First-principles data

zinc-blende magnesium telluride by HSE06 -> calculated least direct gap 3.32 eV; vs experiment: band gap 3.4 eV (zincblende, direct, low temperature)